First-principles data

We ran RPBE//rev-vdW-DF2 on the reaction MoCp2Cl2* + B* → MoCp2Cl* + BCl* on Mo(110) precovered with 24.0 B per nm² (supercell area of 1.75 nm²) (remark: the search may have missed a lower arrangement of the layer; the path may rise further; only an estimate, as no saddle converged) and found that its ΔE‡ from the separately adsorbed reactants is 0.75 eV.
When the reaction Zr(CH3O)(MeCp)2(CH3)* + H* → Zr(CH3O)(MeCp)2* + CH4* on Si-terminated ZrSi2(021) (axes c < a < b) is calculated with rev-vdW-DF2 (remark: this method missed its lab check; the saddle is only one stage's, and another may be higher; DFT didn't follow the whole path), the ΔE‡ from the separately adsorbed reactants is 1.63 eV.
When the reaction Ru(CO)5* + O* → Ru(CO)4* + CO2* on Ru(0001) is calculated with r²SCAN+rVV10//rev-vdW-DF2 (remark: the same calculation in rev-vdW-DF2 missed its lab check; a ligand is bound by another atom than usual; the barrier may be far too high, as the path may not begin at the reactant's lowest pose; the path's real top is probably higher; only an estimate, as no saddle converged), the ΔE‡ from the separately adsorbed reactants is 1.69 eV.
We ran RPBE//rev-vdW-DF2 on the reaction Ir(C2H4)2(acac)* + H* → Ir(C2H4)2* + Hacac* on Ir(100) (Hacac: acetylacetone (enol), acac: acetylacetonate) (remark: the saddle is only one stage's, and another may be higher; DFT didn't follow the whole path; an earlier saddle may be higher) and found that its ΔE‡ from the separately adsorbed reactants is 0.93 eV.
We ran rev-vdW-DF2 on the reaction CHCCCHCHO* + O* → CHCCCHCO* + OH* on the Rh(100) surface (remark: this method missed its lab check) and found that its ΔE‡ from the separately adsorbed reactants is 1.22 eV.
We ran r²SCAN+rVV10//rev-vdW-DF2 on the reaction CHCHCHCHC* + O* → CCHCHCHC* + OH* on the Pt(111) surface (remark: the same calculation in rev-vdW-DF2 missed its lab check) and found that its ΔE‡ from the separately adsorbed reactants is 1.44 eV.
We ran optB88-vdW//rev-vdW-DF2 on the surface reaction Co(tmeda)Cl2(a) + Al(a) → Co(tmeda)Cl(a) + AlCl(a) on a Co(0001) slab (tmeda: tetramethylethylenediamine) (remark: the same calculation in rev-vdW-DF2 missed its lab check; a bond is so stretched that an adsorbate may be little more than its pieces; only an estimate, as no saddle converged) and found that its ΔE‡ from the separately adsorbed reactants is 0.03 eV.
When the reaction Al(CH3CH(CH2)CH3)3* + Ni(tmeda)Cl2* → Al(CH3CH(CH2)CH3)3Cl* + Ni(tmeda)Cl* on Al-terminated NiAl(100) (tmeda: tetramethylethylenediamine) is calculated with RPBE//rev-vdW-DF2 (remark: only an estimate, as no saddle converged), the ΔE‡ from the separately adsorbed reactants is 1.16 eV.
When the reaction Cu(dmap)* + H* → Cu* + Hdmap* on Al/Cu-terminated η2-CuAl(001) (axes b < c < a) (Hdmap: 1-dimethylamino-2-propanol, dmap: 1-dimethylamino-2-propoxide) is calculated with rev-vdW-DF2 (remark: this method missed its lab check; the saddle is only one stage's, and another may be higher; DFT didn't follow the whole path), the ΔE‡ from the separately adsorbed reactants is 2.04 eV.
We ran optB88-vdW//rev-vdW-DF2 on Ta(CH3)2(NH2)Cl2_ad + H_ad → Ta(CH3)(NH2)Cl2_ad + CH4_ad on TaN(10-11) (ε phase, N-terminated) (remark: the same calculation in rev-vdW-DF2 missed its lab check; a bond is so stretched that an adsorbate may be little more than its pieces; the barrier may be far too high, as the path may not begin at the reactant's lowest pose) and found that its ΔE‡ from the separately adsorbed reactants is 1.59 eV.
We ran RPBE//rev-vdW-DF2 on the surface step Si3H8* + I* → SiH3SiH2SiH2* + HI* on the Si-terminated NbSi2(10-12) surface carrying 5.2 preadsorbed I per nm² (supercell area of 1.53 nm²) (remark: an adsorbed state may be short-lived; the barrier may be too high, as the path starts above the reactants' lowest state; the surface itself rearranges) and found that its ΔE‡ from the separately adsorbed reactants is 1.89 eV.
We ran RPBE//rev-vdW-DF2 on the reaction ScCl3* + Si* → ScCl2* + SiCl* on Sc/Si-terminated ScSi(010) (axes c < a < b) (remark: close to its periodic image, so may depend on the cell's size) and found that its ΔE‡ from the separately adsorbed reactants is 2.69 eV.
When the reaction H2O* + I* → HI* + OH* on Ni/Si-terminated NiSi(010) (axes b < a < c) is calculated with optB88-vdW//rev-vdW-DF2 (remark: the same calculation in rev-vdW-DF2 missed its lab check), the ΔE‡ from the separately adsorbed reactants is 0.80 eV.
When MoO2Br2* + Si* → MoO2Br* + SiBr* at the Si-terminated (112) facet of tetragonal MoSi2 with 16.9 Si per nm² already preadsorbed (supercell area of 1.24 nm²) is calculated with r²SCAN+rVV10//rev-vdW-DF2 (remark: the same calculation in rev-vdW-DF2 missed its lab check on clean surfaces' barriers; the surface itself rearranges; the layer rearranges into a lower form than its reference; the layer has a lower arrangement that the search missed), the ΔE‡ from the separately adsorbed reactants is 0.91 eV.
When the reaction Ni(EtCp)2* + H* → Ni(EtCp)* + EtCpH* on Ni(111) (EtCpH: 1-ethylcyclopentadiene) is calculated with r²SCAN+rVV10//rev-vdW-DF2 (remark: the same calculation in rev-vdW-DF2 missed its lab check; the path may rise further; only an estimate, as no saddle converged), the ΔE‡ from the separately adsorbed reactants is 0.27 eV.
When the reaction Ti(CH3)Cl3* + H* → Ti(CH3)Cl2* + HCl* on Al-terminated γ-TiAl(110) precovered with 8.8 H per nm² (supercell area of 1.37 nm²) is calculated with RPBE//rev-vdW-DF2 (remark: only an estimate, as no saddle converged), the ΔE‡ from the separately adsorbed reactants is 1.93 eV and the TS energy shift, covered minus clean surface, gas-referenced is -0.12 eV.
We ran optB88-vdW//rev-vdW-DF2 on the reaction Ti(N(CH3)2)2Cl2* + H* → Ti(N(CH3)2)Cl2* + HN(CH3)2* on Si/Ti-terminated Ti5Si3(0001) (remark: the same calculation in rev-vdW-DF2 missed its lab check; the program warned about an electronic state; the barrier may be far too high, as the path may not begin at the reactant's lowest pose) and found that its ΔE‡ from the separately adsorbed reactants is 2.16 eV.
When the reaction H2O* + O* → 2 OH* on Ni-terminated δ-Ni2Si(100) (axes b < a < c) precovered with 15.3 Si per nm² (supercell area of 1.05 nm²) is calculated with rev-vdW-DF2 (remark: this method missed its lab check on clean surfaces' barriers; a lower minimum lies just before the saddle; the top lies below the separated reactants or products), the ΔE‡ from the separately adsorbed reactants is -0.21 eV.
When the elementary step MoF2(ads) + H(ads) → MoF(ads) + HF(ads) on the Si-terminated (110) surface of Mo5Si3 is calculated with RPBE//rev-vdW-DF2 (remark: the saddle is only one stage's, and another may be higher; DFT didn't follow the whole path), the ΔE‡ from the separately adsorbed reactants is 1.12 eV.
When the elementary step HfF2* + H* → HfF* + HF* on Hf/N-terminated HfN(100) is calculated with r²SCAN+rVV10//rev-vdW-DF2 (remark: the same calculation in rev-vdW-DF2 missed its lab check; freeing the products takes more than this barrier; the path's real top is probably higher; only an estimate, as no saddle converged; a reactant or product has no intact minimum), the ΔE‡ from the separately adsorbed reactants is 3.37 eV.
When the elementary step NH3(ads) + O(ads) → NH2(ads) + OH(ads) on C54-TiSi2(131) (Si/Ti termination, axes a < b < c) is calculated with RPBE//rev-vdW-DF2, the ΔE‡ from the separately adsorbed reactants is 1.32 eV.
When the Al(CH3)2Cl* + Ti(CH3)Cl3* → Al(CH3)2Cl2* + Ti(CH3)Cl2* step on the (110) surface of Al3Ti with Al termination is calculated with rev-vdW-DF2 (remark: this method missed its lab check; an adsorbate has partly split; further bonds break past the saddle), the ΔE‡ from the separately adsorbed reactants is 0.73 eV.
We ran rev-vdW-DF2 on the W(110) surface reaction step Al(CH3)3(s) + WO2Cl2(s) → Al(CH3)3Cl(s) + WO2Cl(s), with (s) denoting an adsorbed surface species (remark: this method missed its lab check; a pose with a barely broken bond is lower; close to its periodic image, so may depend on the cell's size; only an estimate, as no saddle converged; further bonds break past the saddle) and found that its ΔE‡ from the separately adsorbed reactants is 1.74 eV.
We ran rev-vdW-DF2 on the reaction Al(CH3CH(CH2)CH3)2* + NiCl2* → Al(CH3CH(CH2)CH3)2Cl* + NiCl* on Al-terminated Ni2Al3(10-11) (remark: this method missed its lab check; a lower path, on which other bonds change too, may exist) and found that its ΔE‡ from the separately adsorbed reactants is 0.93 eV.
We ran RPBE//rev-vdW-DF2 on the reaction Si3H8* + Cl* → SiH3SiH2SiH2* + HCl* on Si-terminated MnP-type RhSi(011) (axes b < a < c) precovered with 7.6 Cl per nm² (1.58 nm² cell) (remark: an adsorbed state may be short-lived; the layer rearranges into a higher form than its reference, and a lower one may exist) and found that its ΔE‡ from the separately adsorbed reactants is 2.39 eV.
When the elementary step RuO3(OH)* + H* → RuO3* + H2O* on Al/Ru-terminated RuAl(110) is calculated with r²SCAN+rVV10//rev-vdW-DF2 (remark: the same calculation in rev-vdW-DF2 missed its lab check; the saddle is only one stage's, and another may be higher; DFT didn't follow the whole path; the slab's lower magnetic state isn't used), the ΔE‡ from the separately adsorbed reactants is 1.29 eV.